Calculated properties

r2SCAN meta-GGA run on nitrogen substituting for oxygen in amorphous indium gallium zinc oxide (In:Ga:Zn = 1:1:2), at an O site originally bonded to In at 2.04 Å, Zn at 2.07 Å, Zn at 2.10 Å, In at 2.17 Å, Fermi level at the conduction band minimum, against ½N2 and ½O2 (remark: a learned potential made the glass; not checked against measurements, and a related check on crystals missed; a single hole may be bound too weakly; one site in one model) finished: formation energy (charge 0) = 4.51 eV
ωB97M-V//ωB97X-D3(BJ) run on gaseous AlH3(C2H4), name: (ethylene)trihydridoaluminium finished: C 2p share of the extra electron's orbital in the relaxed anion = 83 %, H 1s share of the extra electron's orbital in the relaxed anion = 7 %, Al 3p share of the extra electron's orbital in the relaxed anion = 5 %, root-mean-square radius of the extra electron's orbital in the relaxed anion = 1.8 Å
scalar-relativistic r²SCAN run on an isolated pair of neutral Br and Zr atoms, lowest electronic state found, positive if the Zr end is positive finished: dipole moment (1.3 Å apart) = -0.67 D, dipole moment (1.4 Å apart) = 0.09 D, dipole moment (1.5 Å apart) = 0.40 D, dipole moment (1.6 Å apart) = 0.70 D, dipole moment (1.8 Å apart) = 1.01 D, dipole moment (2 Å apart) = 1.35 D
PBE0-D3(BJ) run on gaseous Mg(SiH3)Cl finished: dipole moment = 1.54 D, HOMO energy = -7.52 eV, calculated HOMO-LUMO gap = 6.21 eV, zero-point energy = 66.0 kJ/mol, standard entropy at 298 K = 308 J/(mol K), harmonic wavenumber of the strongest infrared band = 840 cm-1
r²SCAN+rVV10 run on clean CoSi2(111) surface with Si-Co-Si trilayer termination, reaction SiMe3(NMe2) → SiMe3* + NMe2* (SiMe3(NMe2) = (dimethylamino)trimethylsilane), 1.10 nm² surface unit cell (remark: this method missed its lab check on barriers) finished: activation barrier (from the adsorbed state) = 1.29 eV, transition-state energy (relative to the separated reactants) = 0.17 eV
DFT-LDA run on polar orthorhombic (Pca21) ZrO2 with Ce on 6.25% of the cation sites, (001) film at 0% biaxial strain, one quasi-random Zr30Ce2O64 cell, single domain, axis 1 the long one and 3 along the polarization as counted from fluorite (remark: not checked against measurements) finished: piezoelectric constant d33,f of a clamped film (along its normal) = -5.16 pm/V
LC-ωPBE-D3(BJ)/SMD//B3LYP-D4 run on the aqueous cleavage of the Si-H bond of Si(SiH3)3-H (a cluster model of silicon) by water (helped by F⁻), 3 further explicit waters, etchant at 1 mol/L, associative path (remark: this method missed its lab check) finished: Gibbs energy barrier at 25 °C (largest rise from the reactants or any minimum reached first) = 142.4 kJ/mol, log10 of the Eyring rate per bond in s⁻¹ (25 °C, 1 mol/L of etchant) = -12.1
r²SCAN + transition-state theory run on H_i in a-In-Zn-O (In:Zn = 5:1), N = 174 atoms, sample 2 (remark: a learned potential made the glass; the activation energy is too high, to judge by measurements) finished: log10 of the defect's diffusivity in cm²/s (charge +1, at 100 °C) = -14.5, log10 of the defect's diffusivity in cm²/s (charge +1, at 200 °C) = -11.8, log10 of the defect's diffusivity in cm²/s (charge +1, at 300 °C) = -10.1, log10 of the defect's diffusivity in cm²/s (charge +1, at 400 °C) = -8.9
r²SCAN+rVV10 run on α-AlF3(01-12) decorated with a single added AlF3 unit, ligand transfer F* + GaCl3 → Cl* + GaFCl2, which hands Cl to the added Al atom (originally bonded to 5 F), surface unit cell of 1.92 nm² finished: length of the new Cl-Al bond in the product = 2.06 Å
rev-vdW-DF2 run on MoF6–MoSi2(110) adsorption system (tetragonal substrate, molybdenum/silicon surface termination) finished: zero-point energy change on adsorption = -0.04 eV, net Bader charge on the adsorbate = -1.57 e, work function change on adsorption (one adsorbate per 1.25 nm²) = 1.07 eV, highest harmonic wavenumber of the adsorbate = 671 cm-1
PBEsol + defect scattering theory run on Al3Sc in Pm-3m, no. 221, Sc_Al (remark: not checked against measurements) finished: residual resistivity in the dilute limit = 16.2 μΩ cm per at.%
harmonic transition-state theory on RPBE//rev-vdW-DF2 run on loss of one O atom from adsorbed N2O to the Cu(111) surface, leaving N2* and O* (remark: the saddle is mainly another motion than the bond's breaking) finished: log10 of the forward rate constant in s⁻¹ (200 °C) = 3.1, log10 of the forward rate constant in s⁻¹ (300 °C) = 4.5, log10 of the forward rate constant in s⁻¹ (400 °C) = 5.4, log10 of the backward rate constant in s⁻¹ (300 °C, per site at unit coverages) = -11.4, log10 of the reaction probability per collision from the gas (300 °C) = -10.6